First-principles data

[PBEsol + Boltzmann transport with a constant mean free path] Ni2Ge (dinickel germanide) (Pnma), r2SCAN-optimized geometry with lattice parameters b < a < c (remark: the same calculation in r2SCAN missed its lab check; the mean Hall coefficient's sign depends on the scattering that is assumed): ordinary Hall coefficient R0 at 295 K in a weak field parallel to a (negative for electron-like carriers) = -0.348 ×10⁻¹⁰ m³/C, initial slope dρ_H/dB of the ordinary Hall resistivity for B ∥ b at 295 K (negative if electron-like) = -1.88 ×10⁻¹⁰ m³/C, ordinary Hall coefficient R0 in the low-field limit (T = 295 K, H ∥ c, negative for electrons) = -0.060 ×10⁻¹⁰ m³/C, directional mean of the ordinary Hall coefficient for ωcτ ≪ 1 at 295 K (RH < 0 for electrons) = -0.764 ×10⁻¹⁰ m³/C
[r2SCAN + Boltzmann transport with a constant mean free path] CsCl-type YCd, cell and coordinates from the r²SCAN meta-GGA (remark: this method missed its lab check): low-field ordinary Hall constant at 295 K (positive if hole-like) = 1.58 ×10⁻¹⁰ m³/C
[HSE06 + Boltzmann transport with a constant mean free path] Ca5Pd2 (C2/c), r2SCAN structure, axes b < c < a (remark: the same calculation in r2SCAN missed its lab check): directional mean of the ordinary Hall coefficient for ωcτ ≪ 1 at 295 K (RH < 0 for electrons) = -3.86 ×10⁻¹⁰ m³/C
[LAK + Boltzmann transport with a constant mean free path] LiGe (I41/a), r2SCAN structure (remark: the same calculation in r2SCAN missed its lab check; its Fermi surface is small, so slight doping could change this greatly; a component's sign depends on the scattering that is assumed): ordinary Hall coefficient R0 at 295 K in a weak field parallel to a (negative for electron-like carriers) = -132 ×10⁻¹⁰ m³/C, ordinary Hall coefficient R0 in the low-field limit (T = 295 K, H ∥ c, negative for electrons) = -179 ×10⁻¹⁰ m³/C, directional mean of the ordinary Hall coefficient for ωcτ ≪ 1 at 295 K (RH < 0 for electrons) = -148 ×10⁻¹⁰ m³/C
[HSE06 + Boltzmann transport with a constant mean free path] Li8Pb3 (R-3m), cell and coordinates from the r²SCAN meta-GGA (remark: the same calculation in r2SCAN missed its lab check; so anisotropic that a polycrystal's value can lie far from the mean): ordinary Hall coefficient R0 at 295 K in a weak field parallel to a (negative for electron-like carriers) = -0.343 ×10⁻¹⁰ m³/C, ordinary Hall coefficient R0 in the low-field limit (T = 295 K, H ∥ c, negative for electrons) = 3.23 ×10⁻¹⁰ m³/C, directional mean of the ordinary Hall coefficient for ωcτ ≪ 1 at 295 K (RH < 0 for electrons) = 0.847 ×10⁻¹⁰ m³/C
[PBEsol + Boltzmann transport with a constant relaxation time] CaPdPb (Pnma), r2SCAN structure, axes b < a < c (remark: the same calculation in r2SCAN missed its lab check on Hall coefficients for a constant mean free path): ordinary Hall coefficient R0 at 295 K in a weak field parallel to a (negative for electron-like carriers) = -0.161 ×10⁻¹⁰ m³/C, initial slope dρ_H/dB of the ordinary Hall resistivity for B ∥ b at 295 K (negative if electron-like) = -4.41 ×10⁻¹⁰ m³/C, ordinary Hall coefficient R0 in the low-field limit (T = 295 K, H ∥ c, negative for electrons) = -3.97 ×10⁻¹⁰ m³/C, directional mean of the ordinary Hall coefficient for ωcτ ≪ 1 at 295 K (RH < 0 for electrons) = -2.85 ×10⁻¹⁰ m³/C
[r2SCAN with spin–orbit coupling + Boltzmann transport with a constant mean free path] BaMgGe (P4/nmm), cell and coordinates from the r²SCAN meta-GGA (remark: the same calculation in r2SCAN missed its lab check; its Fermi surface is small, so slight doping could change this greatly; the mean Hall coefficient's sign depends on the scattering that is assumed; so anisotropic that a polycrystal's value can lie far from the mean): ordinary Hall coefficient R0 at 295 K in a weak field parallel to a (negative for electron-like carriers) = -20.1 ×10⁻¹⁰ m³/C, ordinary Hall coefficient R0 in the low-field limit (T = 295 K, H ∥ c, negative for electrons) = 50.0 ×10⁻¹⁰ m³/C, directional mean of the ordinary Hall coefficient for ωcτ ≪ 1 at 295 K (RH < 0 for electrons) = 3.25 ×10⁻¹⁰ m³/C
[r2SCAN with spin–orbit coupling + Boltzmann transport with a constant mean free path] ZrPdGe (Pnma), r2SCAN-optimized geometry with lattice parameters b < a < c (remark: the same calculation in r2SCAN missed its lab check; its Fermi surface is small, so slight doping could change this greatly): ordinary Hall coefficient R0 at 295 K in a weak field parallel to a (negative for electron-like carriers) = -293 ×10⁻¹⁰ m³/C, initial slope dρ_H/dB of the ordinary Hall resistivity for B ∥ b at 295 K (negative if electron-like) = 98.7 ×10⁻¹⁰ m³/C, ordinary Hall coefficient R0 in the low-field limit (T = 295 K, H ∥ c, negative for electrons) = 93.6 ×10⁻¹⁰ m³/C, directional mean of the ordinary Hall coefficient for ωcτ ≪ 1 at 295 K (RH < 0 for electrons) = -33.5 ×10⁻¹⁰ m³/C
[r2SCAN with spin–orbit coupling + Boltzmann transport with a constant relaxation time] Ta2Se3 (P2_1/m), r2SCAN-optimized geometry with lattice parameters b < a < c (remark: the same calculation in r2SCAN missed its lab check on Hall coefficients for a constant mean free path; a component's sign depends on the scattering that is assumed; so anisotropic that a polycrystal's value can lie far from the mean): directional mean of the ordinary Hall coefficient for ωcτ ≪ 1 at 295 K (RH < 0 for electrons) = 3.29 ×10⁻¹⁰ m³/C
[LAK + Boltzmann transport with a constant mean free path] Pd13Tl9 (P-3m1), cell and coordinates from the r²SCAN meta-GGA (remark: the same calculation in r2SCAN missed its lab check; a component's sign depends on the scattering that is assumed): ordinary Hall coefficient R0 at 295 K in a weak field parallel to a (negative for electron-like carriers) = -9.62 ×10⁻¹⁰ m³/C, ordinary Hall coefficient R0 in the low-field limit (T = 295 K, H ∥ c, negative for electrons) = 0.359 ×10⁻¹⁰ m³/C, directional mean of the ordinary Hall coefficient for ωcτ ≪ 1 at 295 K (RH < 0 for electrons) = -6.29 ×10⁻¹⁰ m³/C
[r2SCAN + Boltzmann transport with a constant mean free path] ScAuAl (P-62c), cell and coordinates from the r²SCAN meta-GGA (remark: this method missed its lab check; so anisotropic that a polycrystal's value can lie far from the mean): ordinary Hall coefficient R0 at 295 K in a weak field parallel to a (negative for electron-like carriers) = 4.45 ×10⁻¹⁰ m³/C, ordinary Hall coefficient R0 in the low-field limit (T = 295 K, H ∥ c, negative for electrons) = 26.8 ×10⁻¹⁰ m³/C, directional mean of the ordinary Hall coefficient for ωcτ ≪ 1 at 295 K (RH < 0 for electrons) = 11.9 ×10⁻¹⁰ m³/C
[HSE06 + Boltzmann transport with a constant mean free path] NiGe2 (nickel digermanide) (Cmce), r2SCAN-relaxed structure, c < b < a (remark: the same calculation in r2SCAN missed its lab check): ordinary Hall coefficient R0 at 295 K in a weak field parallel to a (negative for electron-like carriers) = 4.17 ×10⁻¹⁰ m³/C, initial slope dρ_H/dB of the ordinary Hall resistivity for B ∥ b at 295 K (negative if electron-like) = -0.908 ×10⁻¹⁰ m³/C, ordinary Hall coefficient R0 in the low-field limit (T = 295 K, H ∥ c, negative for electrons) = -1.22 ×10⁻¹⁰ m³/C, directional mean of the ordinary Hall coefficient for ωcτ ≪ 1 at 295 K (RH < 0 for electrons) = 0.678 ×10⁻¹⁰ m³/C
[r2SCAN + Boltzmann transport with a constant mean free path] MoSi2-type Au2Al (I4/mmm), cell and coordinates from the r²SCAN meta-GGA (remark: this method missed its lab check; the lattice has imaginary phonons at 295 K in one or more functionals): ordinary Hall coefficient R0 at 295 K in a weak field parallel to a (negative for electron-like carriers) = 1.83 ×10⁻¹⁰ m³/C, ordinary Hall coefficient R0 in the low-field limit (T = 295 K, H ∥ c, negative for electrons) = 1.60 ×10⁻¹⁰ m³/C, directional mean of the ordinary Hall coefficient for ωcτ ≪ 1 at 295 K (RH < 0 for electrons) = 1.75 ×10⁻¹⁰ m³/C
[r2SCAN + Boltzmann transport with a constant mean free path] B2 TiOs, cell and coordinates from the r²SCAN meta-GGA (remark: this method missed its lab check): low-field ordinary Hall constant at 295 K (positive if hole-like) = 3.50 ×10⁻¹⁰ m³/C
[HSE06 + Boltzmann transport with a constant mean free path] ZrOsGe (P-62m), r2SCAN structure (remark: the same calculation in r2SCAN missed its lab check; a component's sign depends on the scattering that is assumed; so anisotropic that a polycrystal's value can lie far from the mean): ordinary Hall coefficient R0 at 295 K in a weak field parallel to a (negative for electron-like carriers) = -0.957 ×10⁻¹⁰ m³/C, ordinary Hall coefficient R0 in the low-field limit (T = 295 K, H ∥ c, negative for electrons) = -20.5 ×10⁻¹⁰ m³/C, directional mean of the ordinary Hall coefficient for ωcτ ≪ 1 at 295 K (RH < 0 for electrons) = -7.47 ×10⁻¹⁰ m³/C
[r2SCAN with spin–orbit coupling + Boltzmann transport with a constant relaxation time] NiAs-type IrSn, cell and coordinates from the r²SCAN meta-GGA (remark: the same calculation in r2SCAN missed its lab check on Hall coefficients for a constant mean free path; a component's sign depends on the scattering that is assumed): ordinary Hall coefficient R0 at 295 K in a weak field parallel to a (negative for electron-like carriers) = -0.556 ×10⁻¹⁰ m³/C, ordinary Hall coefficient R0 in the low-field limit (T = 295 K, H ∥ c, negative for electrons) = -0.596 ×10⁻¹⁰ m³/C, directional mean of the ordinary Hall coefficient for ωcτ ≪ 1 at 295 K (RH < 0 for electrons) = -0.569 ×10⁻¹⁰ m³/C
[HSE06 + Boltzmann transport with a constant relaxation time] L21 Pd2ScAl, cell and coordinates from the r²SCAN meta-GGA (remark: the same calculation in r2SCAN missed its lab check on Hall coefficients for a constant mean free path; the lattice has imaginary phonons at 295 K in one or more functionals): low-field ordinary Hall constant at 295 K (positive if hole-like) = 0.533 ×10⁻¹⁰ m³/C
[r2SCAN + Boltzmann transport with a constant relaxation time] C15 CaPt2, cell and coordinates from the r²SCAN meta-GGA (remark: this method missed its lab check on Hall coefficients for a constant mean free path; the mean Hall coefficient's sign depends on the scattering that is assumed): low-field ordinary Hall constant at 295 K (positive if hole-like) = 1.65 ×10⁻¹⁰ m³/C
[PBEsol + Boltzmann transport with a constant relaxation time] HfGa (Pbcm), r2SCAN-relaxed structure, c < b < a (remark: the same calculation in r2SCAN missed its lab check on Hall coefficients for a constant mean free path; so anisotropic that a polycrystal's value can lie far from the mean): ordinary Hall coefficient R0 at 295 K in a weak field parallel to a (negative for electron-like carriers) = -6.39 ×10⁻¹⁰ m³/C, initial slope dρ_H/dB of the ordinary Hall resistivity for B ∥ b at 295 K (negative if electron-like) = 2.20 ×10⁻¹⁰ m³/C, ordinary Hall coefficient R0 in the low-field limit (T = 295 K, H ∥ c, negative for electrons) = -3.81 ×10⁻¹⁰ m³/C, directional mean of the ordinary Hall coefficient for ωcτ ≪ 1 at 295 K (RH < 0 for electrons) = -2.66 ×10⁻¹⁰ m³/C
[HSE06 + Boltzmann transport with a constant relaxation time] LuRu3B2 (P6/mmm), cell and coordinates from the r²SCAN meta-GGA (remark: the same calculation in r2SCAN missed its lab check on Hall coefficients for a constant mean free path): ordinary Hall coefficient R0 at 295 K in a weak field parallel to a (negative for electron-like carriers) = 1.53 ×10⁻¹⁰ m³/C, ordinary Hall coefficient R0 in the low-field limit (T = 295 K, H ∥ c, negative for electrons) = 2.29 ×10⁻¹⁰ m³/C, directional mean of the ordinary Hall coefficient for ωcτ ≪ 1 at 295 K (RH < 0 for electrons) = 1.78 ×10⁻¹⁰ m³/C
[PBEsol + Boltzmann transport with a constant relaxation time] AgO (P42/mmc), r2SCAN structure (remark: the same calculation in r2SCAN missed its lab check on Hall coefficients for a constant mean free path): ordinary Hall coefficient R0 at 295 K in a weak field parallel to a (negative for electron-like carriers) = -3.30 ×10⁻¹⁰ m³/C, ordinary Hall coefficient R0 in the low-field limit (T = 295 K, H ∥ c, negative for electrons) = 0.900 ×10⁻¹⁰ m³/C, directional mean of the ordinary Hall coefficient for ωcτ ≪ 1 at 295 K (RH < 0 for electrons) = -1.90 ×10⁻¹⁰ m³/C
[r2SCAN + Boltzmann transport with a constant relaxation time] Zr5Sn3P (P63/mcm), r2SCAN structure (remark: this method missed its lab check on Hall coefficients for a constant mean free path; a component's sign depends on the scattering that is assumed): ordinary Hall coefficient R0 at 295 K in a weak field parallel to a (negative for electron-like carriers) = 6.05 ×10⁻¹⁰ m³/C, ordinary Hall coefficient R0 in the low-field limit (T = 295 K, H ∥ c, negative for electrons) = -1.97 ×10⁻¹⁰ m³/C, directional mean of the ordinary Hall coefficient for ωcτ ≪ 1 at 295 K (RH < 0 for electrons) = 3.38 ×10⁻¹⁰ m³/C
[r2SCAN with spin–orbit coupling + Boltzmann transport with a constant mean free path] NiPd2Te2 (Ibam), r²SCAN geometry, c < a < b setting (remark: the same calculation in r2SCAN missed its lab check; the mean Hall coefficient's sign depends on the scattering that is assumed): ordinary Hall coefficient R0 at 295 K in a weak field parallel to a (negative for electron-like carriers) = 2.35 ×10⁻¹⁰ m³/C, initial slope dρ_H/dB of the ordinary Hall resistivity for B ∥ b at 295 K (negative if electron-like) = -3.93 ×10⁻¹⁰ m³/C, ordinary Hall coefficient R0 in the low-field limit (T = 295 K, H ∥ c, negative for electrons) = -1.58 ×10⁻¹⁰ m³/C, directional mean of the ordinary Hall coefficient for ωcτ ≪ 1 at 295 K (RH < 0 for electrons) = -1.05 ×10⁻¹⁰ m³/C
[PBEsol + Boltzmann transport with a constant relaxation time] anti-CdI2-type disilver fluoride, cell and coordinates from the r²SCAN meta-GGA (remark: the same calculation in r2SCAN missed its lab check on Hall coefficients for a constant mean free path; so anisotropic that a polycrystal's value can lie far from the mean): ordinary Hall coefficient R0 at 295 K in a weak field parallel to a (negative for electron-like carriers) = -6.01 ×10⁻¹⁰ m³/C, ordinary Hall coefficient R0 in the low-field limit (T = 295 K, H ∥ c, negative for electrons) = -2.92 ×10⁻¹⁰ m³/C, directional mean of the ordinary Hall coefficient for ωcτ ≪ 1 at 295 K (RH < 0 for electrons) = -4.98 ×10⁻¹⁰ m³/C
[LAK + Boltzmann transport with a constant relaxation time] Zr2Ni2Sn (P4/mbm), cell and coordinates from the r²SCAN meta-GGA (remark: the same calculation in r2SCAN missed its lab check on Hall coefficients for a constant mean free path; the mean Hall coefficient's sign depends on the scattering that is assumed; so anisotropic that a polycrystal's value can lie far from the mean): ordinary Hall coefficient R0 at 295 K in a weak field parallel to a (negative for electron-like carriers) = 1.25 ×10⁻¹⁰ m³/C, ordinary Hall coefficient R0 in the low-field limit (T = 295 K, H ∥ c, negative for electrons) = -3.59 ×10⁻¹⁰ m³/C, directional mean of the ordinary Hall coefficient for ωcτ ≪ 1 at 295 K (RH < 0 for electrons) = -0.366 ×10⁻¹⁰ m³/C
[LAK + Boltzmann transport with a constant relaxation time] LaCoSi3 (I4mm), cell and coordinates from the r²SCAN meta-GGA (remark: the same calculation in r2SCAN missed its lab check on Hall coefficients for a constant mean free path): ordinary Hall coefficient R0 at 295 K in a weak field parallel to a (negative for electron-like carriers) = 0.744 ×10⁻¹⁰ m³/C, ordinary Hall coefficient R0 in the low-field limit (T = 295 K, H ∥ c, negative for electrons) = 0.212 ×10⁻¹⁰ m³/C, directional mean of the ordinary Hall coefficient for ωcτ ≪ 1 at 295 K (RH < 0 for electrons) = 0.566 ×10⁻¹⁰ m³/C
[r2SCAN + Boltzmann transport with a constant relaxation time] BaAu2Sn2 (P4/nmm), cell and coordinates from the r²SCAN meta-GGA (remark: this method missed its lab check on Hall coefficients for a constant mean free path; so anisotropic that a polycrystal's value can lie far from the mean): ordinary Hall coefficient R0 at 295 K in a weak field parallel to a (negative for electron-like carriers) = 5.73 ×10⁻¹⁰ m³/C, ordinary Hall coefficient R0 in the low-field limit (T = 295 K, H ∥ c, negative for electrons) = -1.97 ×10⁻¹⁰ m³/C, directional mean of the ordinary Hall coefficient for ωcτ ≪ 1 at 295 K (RH < 0 for electrons) = 3.16 ×10⁻¹⁰ m³/C
[PBEsol + Boltzmann transport with a constant mean free path] cherepanovite (rhodium monoarsenide), r2SCAN-optimized geometry with lattice parameters b < a < c (remark: the same calculation in r2SCAN missed its lab check; the mean Hall coefficient's sign depends on the scattering that is assumed): ordinary Hall coefficient R0 at 295 K in a weak field parallel to a (negative for electron-like carriers) = -2.31 ×10⁻¹⁰ m³/C, initial slope dρ_H/dB of the ordinary Hall resistivity for B ∥ b at 295 K (negative if electron-like) = -1.28 ×10⁻¹⁰ m³/C, ordinary Hall coefficient R0 in the low-field limit (T = 295 K, H ∥ c, negative for electrons) = -4.53 ×10⁻¹⁰ m³/C, directional mean of the ordinary Hall coefficient for ωcτ ≪ 1 at 295 K (RH < 0 for electrons) = -2.71 ×10⁻¹⁰ m³/C
[LAK + Boltzmann transport with a constant relaxation time] Pd5CdAs (P4/mmm), cell and coordinates from the r²SCAN meta-GGA (remark: the same calculation in r2SCAN missed its lab check on Hall coefficients for a constant mean free path; a component's sign depends on the scattering that is assumed): ordinary Hall coefficient R0 at 295 K in a weak field parallel to a (negative for electron-like carriers) = 1.39 ×10⁻¹⁰ m³/C, ordinary Hall coefficient R0 in the low-field limit (T = 295 K, H ∥ c, negative for electrons) = -0.705 ×10⁻¹⁰ m³/C, directional mean of the ordinary Hall coefficient for ωcτ ≪ 1 at 295 K (RH < 0 for electrons) = 0.688 ×10⁻¹⁰ m³/C
[r2SCAN + Boltzmann transport with a constant relaxation time] LaIrAs (I4_1md), cell and coordinates from the r²SCAN meta-GGA (remark: this method missed its lab check on Hall coefficients for a constant mean free path; a component's sign depends on the scattering that is assumed): ordinary Hall coefficient R0 at 295 K in a weak field parallel to a (negative for electron-like carriers) = 2.56 ×10⁻¹⁰ m³/C, ordinary Hall coefficient R0 in the low-field limit (T = 295 K, H ∥ c, negative for electrons) = -0.801 ×10⁻¹⁰ m³/C, directional mean of the ordinary Hall coefficient for ωcτ ≪ 1 at 295 K (RH < 0 for electrons) = 1.44 ×10⁻¹⁰ m³/C
[r2SCAN with spin–orbit coupling + Boltzmann transport with a constant relaxation time] HfCo6Ge6 (P6/mmm), cell and coordinates from the r²SCAN meta-GGA (remark: the same calculation in r2SCAN missed its lab check on Hall coefficients for a constant mean free path; so anisotropic that a polycrystal's value can lie far from the mean): ordinary Hall coefficient R0 at 295 K in a weak field parallel to a (negative for electron-like carriers) = 2.10 ×10⁻¹⁰ m³/C, ordinary Hall coefficient R0 in the low-field limit (T = 295 K, H ∥ c, negative for electrons) = 5.97 ×10⁻¹⁰ m³/C, directional mean of the ordinary Hall coefficient for ωcτ ≪ 1 at 295 K (RH < 0 for electrons) = 3.39 ×10⁻¹⁰ m³/C
[r2SCAN + Boltzmann transport with electron-phonon scattering] fcc caesium (remark: this method missed its lab check on Hall coefficients for a constant mean free path): low-field ordinary Hall constant at 295 K (positive if hole-like) = -7.61 ×10⁻¹⁰ m³/C, phonon-limited μH(295 K) = 120 cm² V⁻¹ s⁻¹